First-principles data

At the LDA level, a single layer of NbOI2-type NbOBr2 (at +2% strain along the metal-oxygen chain axis with the other axis held, relaxed from a polar start) (remark: not checked against measurements) shows an in-plane 2D stress along the metal–oxygen chain direction (positive = tensile) of 2.22 N/m and a 2D stress along the halogen-bridged axis, positive if tensile of 0.12 N/m.